DFT results

According to r2SCAN meta-GGA, tetragonal Ni3P4Y2 (space group #115) has a mean imaginary part of the interband dielectric function from 800 to 2500 nm of 24.

At the r2SCAN+U level, triclinic Fe2O6PaTi (space group #1) shows a distance to the convex hull of 115 meV atom⁻¹, a ρ_calc of 6.67 g/cm^3 and a formation energy with SOC of -2.720 eV/atom.

According to r2SCAN meta-GGA, monoclinic AgInZn2 (space group #8) has an absorption cross section per unit volume of a small sphere in water from 400 to 700 nm of 7.0 μm²/μm³ and an absorption cross section per unit volume of a small sphere in water from 700 to 1350 nm of 2.6 μm²/μm³.

At the r2SCAN meta-GGA level, orthorhombic GaNiSc (space group #62) shows a volume per atom of 15.5 Å^3/atom.

According to r2SCAN meta-GGA, Cu2HfSeS2 (space group C2/m) has an E_form of -0.96 eV/atom.

According to r2SCAN meta-GGA, Sr6In2O (space group Fm-3m) has a magnetization M of 0.15 μ_B/atom.

According to r2SCAN meta-GGA, orthorhombic Ba2O10PbSSi2 (space group #62) has an energy separation between the two highest valence bands of 0.00 eV.

According to r2SCAN meta-GGA, monoclinic Be2O8P2Pb (space group #14) has an E_form of -2.55 eV/atom.

According to r2SCAN meta-GGA, orthorhombic Ca2Pd2Sn (space group #43) has a Re εr at 633 nm wavelength of -7.0 and an optical dielectric constant (imaginary part, 633 nm) of 15.

At the r2SCAN meta-GGA level, cubic CuNi2Te4 (space group #227) shows a Te 5p PDOS per atom integrated over occupied states of 4.3 and a Te 5p-band center vs. EF (occupied states) of -3.68 eV.

According to r2SCAN meta-GGA, tetragonal AuIr3Zn4 (space group #139) has an E_form of -0.21 eV/atom.

According to r2SCAN meta-GGA, orthorhombic AlRh3Sc2 (space group #65) has an absorption cross section per unit volume of a small sphere in water from 400 to 700 nm of 19 μm²/μm³ and an absorption cross section per unit volume of a small sphere in water from 700 to 1350 nm of 5.5 μm²/μm³.

At the r2SCAN meta-GGA level, tetragonal FeNi2Pt (space group #123) shows an E_form of -0.24 eV/atom.

At the r2SCAN meta-GGA level, ZrRh3B (space group Pm-3m) shows an average Bader volume per Zr atom of 13.0 Å3, an average Bader volume per Rh atom of 16.8 Å3 and an average Bader volume per B atom of 6.0 Å3.

At the r2SCAN+U level, CuMnPtO6 (space group C2/c) shows an electronic density of states N(EF) with SO coupling of 0.29 per eV per atom.

At the r2SCAN meta-GGA level, rhombohedral As3PS4Y8 (space group #166) shows a wavelength of the dip in reflectivity of 660 nm and a minimum reflectance of the dip of 3 %.